compound  space group  system  method  remark  result
Ge2SiN4  I-42d  neutral Si vacancy, 28-atom cell  PBE+D3(BJ)  -  total spin moment ms of the cell 4.001 μB; highest spin moment of any atom 0.497 μB
Li3NbS4  P-43m  As substituting for S, 1 in 16  revPBE  -  total spin moment ms of the cell 1 μB; highest spin moment of any atom 0.614 μB
monoclinic Si2GeN4  P2_1/m, No. 11  S-on-N substitution (site 4 of 4), sublattice concentration 1/16  DFT (LDA)  -  total spin moment ms of the cell 0.944 μB; highest spin moment of any atom 0.279 μB
LiOH  -  neutral H vacancy in a sheet, 24-atom cell  SCAN  -  total spin moment ms of the cell 1 μB; highest spin moment of any atom 0.732 μB
1T-HfS2  P-3m1, No. 164  Sc-on-Hf substitution, +3% (0001) epitaxial strain, dopant fraction 1/9  r2SCAN+rVV10  doubtful  total spin moment ms of the cell 0.034 μB; highest spin moment of any atom 0.002 μB
monoclinic Ta3VO10  Pm, No. 6  F-on-O substitution (site 1 of 10), 2.5% F doping  DFT (PBEsol)  -  total spin moment ms of the cell 1 μB; highest spin moment of any atom 0.315 μB
2H-AlP  -  neutral P vacancy, supercell of 36 atoms  DFT (PBEsol)  doubtful  total spin moment ms of the cell 0.249 μB; highest spin moment of any atom 0.014 μB
hexagonal ordered In0.5Ga0.5Se  P-6m2, No. 187  Pb-on-Ga substitution, sublattice concentration 1/8  PBE+D3(BJ)  doubtful: the moment doesn't fit the electron count, so bands are partly filled on this k-mesh  total spin moment ms of the cell 0.556 μB; highest spin moment of any atom 0.089 μB
HfSn2SiO8  Cmmm  P substituting for O (next to 1 Si), 1 in 16  DFT (PBEsol)  -  total spin moment ms of the cell 0.999 μB; highest spin moment of any atom 0.365 μB
CrGaO3  R3c  neutral Ga-on-Cr antisite, 40-atom cell  MS2  -  total spin moment ms of the cell 21 μB; highest spin moment of any atom 2.846 μB
alpha-Si3N4  P31c  S substituting for N (site 1 of 4), 1 in 16  PBE+D3  -  total spin moment ms of the cell 1 μB; highest spin moment of any atom 0.320 μB
tetragonal Cs2NiO2  I4/mmm, No. 139  neutral Ni interstitial, supercell of 25 atoms  DFT (PBEsol)  -  total spin moment ms of the cell 10 μB; highest spin moment of any atom 1.326 μB
orthorhombic B4NP3  Pmm2, No. 25  neutral B interstitial, supercell of 32 atoms  DFT (PBE)  doubtful  total spin moment ms of the cell 0.982 μB
WMoSe2Te2  P3m1  As substituting for Se (next to 3 W), 25% As  rev-vdW-DF2  doubtful  total spin moment ms of the cell 0.470 μB; highest spin moment of any atom 0.211 μB
ScInGa2O6  R3  Cd substituting for In, 1 in 4  optB88-vdW  doubtful: a missing or small moment may come from starting with too little spin, or none  total spin moment ms of the cell 0.000 μB; highest spin moment of any atom 0.000 μB
trigonal Al6P5As  P3m1, No. 156  neutral Al vacancy (site 5 of 6), supercell of 36 atoms  DFT (PBE)  doubtful  total spin moment ms of the cell 0.979 μB